Computed values

## Sc2Pt6B [Fm-3m]
HSE06 results
density of states within about 0.2 eV of the Fermi level: 0.523 states/eV per atom